First-principles data

Calculations on PdCo2Si2 (space group P4/mbm, #127) (+2.4% biaxial strain parallel to (100), zero out-of-plane strain) with PBEsol yield a density of states within about 0.2 eV of the Fermi level of 0.576 states/eV per atom, an energy relative to the unstrained cell of 20.04 meV/atom and a mean in-plane stress, positive in tension of 11.03 GPa.
With r²SCAN, we obtain for NiRu3W2 (space group Cm, #8) a density of states within about 0.2 eV of the Fermi level of 1.013 states/eV per atom.
Calculations on ZrTaHf (space group P4/nmm, #129) with r²SCAN yield a density of states within about 0.2 eV of the Fermi level of 1.625 states/eV per atom.
Calculations on AsTe2 (space group R-3m, #166) with OFR2 yield a density of states within about 0.2 eV of the Fermi level of 0.805 states/eV per atom.
With rSCAN, we obtain for Zn2Ni6N (space group P4/mmm, #123) a density of states within about 0.2 eV of the Fermi level of 0.696 states/eV per atom.
With r²SCAN, we obtain for Ba3GaAlSn2 (space group Imm2) a density of states within about 0.2 eV of the Fermi level of 0.318 states/eV per atom, a shear modulus (Hill average) of 22.38 GPa, a Young's modulus (Hill average) of 54.96 GPa, a Poisson's ratio (Hill average) of 0.228, a longitudinal speed of sound in a polycrystal of 3.572 km/s and a transverse speed of sound in a polycrystal of 2.120 km/s.
With BLYP, we obtain for La2Mn2Al2C (space group C2/m) a density of states within about 0.2 eV of the Fermi level of 0.976 states/eV per atom, a spin polarisation near the Fermi level of -36.35 % and a largest spin moment on one atom of 2.565 μB.
With rSCAN, we obtain for AgGa (space group Pm-3m) a density of states within about 0.2 eV of the Fermi level of 0.353 states/eV per atom and a mean Fermi velocity of 11.74 10⁵ m/s.
Calculations on NbSrO3 (space group P63mc, #186) (pressurized to 15 GPa) with vdW-DF2 (remark: doubtful: the k-mesh, or the interpolation on it, may be too coarse) yield a density of states within about 0.2 eV of the Fermi level of 0.092 states/eV per atom.
Calculations on W2N3I3 (space group Pm, #6) with rVV10 (remark: doubtful) yield a density of states within about 0.2 eV of the Fermi level of 0.442 states/eV per atom.
With PBEsol, we obtain for Pd2Nb (space group Immm, #71) (under uniaxial strain of +2% in the [100] direction) a density of states within about 0.2 eV of the Fermi level of 0.623 states/eV per atom, a mean Fermi velocity of 5.184 10⁵ m/s, an energy relative to the unstrained cell of 3.382 meV/atom and a uniaxial stress, positive in tension of 3.115 GPa.
Calculations on Mo2VTi2 (space group R-3m, #166) (pressurized to 6 GPa) with HSE06 yield a density of states within about 0.2 eV of the Fermi level of 0.943 states/eV per atom.
Calculations on Ga2NbTiAs2 (space group P4mm, #99) with HSE06 yield a density of states within about 0.2 eV of the Fermi level of 0.362 states/eV per atom, a shear modulus (Hill average) of 62.06 GPa, a Young's modulus (Hill average) of 159.9 GPa, an elastic constant C11 of 212.5 GPa, an elastic constant C12 of 109.9 GPa and an elastic constant C13 of 65.08 GPa.
With vdW-DF3-opt2, we obtain for Sn2S3Te (space group P3m1) a density of states within about 0.2 eV of the Fermi level of 0.313 states/eV per atom.
With PBEsol, we obtain for Hf2MgB6 (space group P6/mmm, #191) (using the MgTi2B6 cell parameters) a density of states within about 0.2 eV of the Fermi level of 0.141 states/eV per atom, a shear modulus (Hill average) of 277.7 GPa, a Young's modulus (Hill average) of 653.4 GPa, an elastic constant C11 of 721.0 GPa, an elastic constant C12 of 135.5 GPa and an elastic constant C13 of 176.8 GPa.
Calculations on SrP (space group C2/m) with MS-PBEl yield a density of states within about 0.2 eV of the Fermi level of 0.489 states/eV per atom.
Calculations on ZnNi5 (space group P6/mmm) with HSE06 yield a density of states within about 0.2 eV of the Fermi level of 0.459 states/eV per atom, a spin polarisation near the Fermi level of -52.35 % and a largest spin moment on one atom of 0.886 μB.
With HSE06, we obtain for AlLiPdSc (space group I-4m2, #119) a density of states within about 0.2 eV of the Fermi level of 0.581 states/eV per atom, a mean Fermi velocity of 4.306 10⁵ m/s, a shear modulus (Hill average) of 47.18 GPa, a Young's modulus (Hill average) of 121.5 GPa, an elastic constant C11 of 138.9 GPa and an elastic constant C12 of 73.96 GPa.
Calculations on MnRh5Cu2 (space group I4/mmm) (+1.6% biaxial strain in the (100) plane, other dimensions held) with HSE06 yield a density of states within about 0.2 eV of the Fermi level of 0.630 states/eV per atom, a spin polarisation near the Fermi level of 27.36 %, a largest spin moment on one atom of 4.297 μB, an energy relative to the unstrained cell of 8.487 meV/atom and a mean in-plane stress, positive in tension of 6.100 GPa.
Calculations on Al2Zn2MgCa (space group P-3m1, #164) with PBEsol yield a density of states within about 0.2 eV of the Fermi level of 0.382 states/eV per atom.
Calculations on CuAuO2 (space group R-3m, #166) with r²SCAN yield a density of states within about 0.2 eV of the Fermi level of 0.466 states/eV per atom and a mean Fermi velocity of 3.458 10⁵ m/s.
Calculations on CdScAu (space group P-62m) with r2SCAN-L yield a density of states within about 0.2 eV of the Fermi level of 0.755 states/eV per atom.
Calculations on Mg4LaAl3 (space group P4/mmm) (-2% biaxial strain in the (100) plane) with LDA yield a density of states within about 0.2 eV of the Fermi level of 0.346 states/eV per atom.
Calculations on Ni3Pt4Pd (space group I4/mmm, #139) (biaxial ε_∥ = +0.5%, (110) plane) with HSE06 yield a density of states within about 0.2 eV of the Fermi level of 0.419 states/eV per atom, a spin polarisation near the Fermi level of -36.80 % and a largest spin moment on one atom of 1.397 μB.
With SCAN, we obtain for InBSb2 (space group R3m) a density of states within about 0.2 eV of the Fermi level of 0.213 states/eV per atom and a mean Fermi velocity of 4.738 10⁵ m/s.
With r2SCAN+SOC, we obtain for RhRuHf6 (space group I4/mmm, #139) a density of states within about 0.2 eV of the Fermi level of 0.962 states/eV per atom.
Calculations on Li2AgSc (space group Fm-3m, #225) (using the ScAgZn2 cell parameters) with PBEsol yield a density of states within about 0.2 eV of the Fermi level of 1.292 states/eV per atom and a mean Fermi velocity of 2.591 10⁵ m/s.
Calculations on ZnMg3Cu4Pd (space group Fmm2, #42) with r2SCAN+SOC yield a density of states within about 0.2 eV of the Fermi level of 0.302 states/eV per atom.
Calculations on V8Ta (space group I4/mmm) (+1.5% biaxial strain in the (001) plane) with MVS yield a density of states within about 0.2 eV of the Fermi level of 1.484 states/eV per atom.
With HSE06, we obtain for scandium disilicide (space group P6/mmm, #191) a density of states within about 0.2 eV of the Fermi level of 0.478 states/eV per atom and a mean Fermi velocity of 7.843 10⁵ m/s.
Calculations on SnCoAu2 (space group F-43m, #216) with BEEF-vdW yield a density of states within about 0.2 eV of the Fermi level of 0.810 states/eV per atom, a mean Fermi velocity of 3.343 10⁵ m/s, a spin polarisation near the Fermi level of -62.60 % and a largest spin moment on one atom of 1.448 μB.
Calculations on VIn4 (space group Im-3m) with r2SCAN+SOC yield a density of states within about 0.2 eV of the Fermi level of 0.399 states/eV per atom, a largest spin moment on one atom of 1.035 μB and a largest orbital moment on one atom, in size of 0.033 μB.